Computed values

CeAg2UO2Se2 in P4mm
functional: r2SCAN
6d-projected electron count per U site in the occupied bands: 1.5
U 6d-band center vs. E_F (occupied states): -5.53 eV
5f-projected electron count per U site in the occupied bands: 3.0
U 5f-band center vs. E_F (occupied states): -0.90 eV
2p-projected electron count per O site in the occupied bands: 4.7
O 2p-band center vs. E_F (occupied states): -5.65 eV

Sc9Hf2Zr in P4/mmm
functional: r2SCAN
μ_0M: 0.002 T
spin polarisation at the Fermi level: -3 %

AgAuNb2S4 in P-3m1
functional: r2SCAN
imaginary dielectric function ε_2 (interband only) at 3 eV: 8.2
imaginary dielectric function ε_2 (interband only) at 5 eV: 13

Ba2Ni2Sn2N in C2/m
functional: r2SCAN
principal component of the electric field gradient at the barium site: 7.01 ×10²¹ V/m²
EFG asymmetry parameter η at the Ba site: 0.14
abs(C_Q) for Ba: 40.0 MHz
maximum barium nuclear quadrupole resonance (NQR) frequency: 20.1 MHz
principal component of the electric field gradient at the nickel site: -2.68 ×10²¹ V/m²
EFG asymmetry parameter η at the Ni site: 0.92

SrLaAuTe3 in P21/m
functional: r²SCAN+rVV10
band center ε_5s − E_VBM of occupied Te states: -10.89 eV
5p-projected electron count per Te site in the occupied bands: 4.8
band center ε_5p − E_VBM of occupied Te states: -2.34 eV

CaCoPoO5 in C2/c
functional: r²SCAN+U shifted to the HSE06 gap
zero-frequency electronic refractive index: 2.37
high-frequency dielectric constant: 5.63
optical constant n at 589 nm: 2.59
double refraction at long wavelengths: 0.242
optical anisotropy Δn (589 nm): 0.713
direct optical absorption onset E_onset at 1 μm⁻¹: 1.34 eV

RbCeBeSe3 in P2_1/m
functional: r²SCAN+rVV10
average volume per atom: 30.1 Å3/atom

RuCu2Zn8 in C2/m
functional: r2SCAN
log-log slope of magnetic moment versus volume: 1.64
bulk modulus under hydrostatic loading: 126 GPa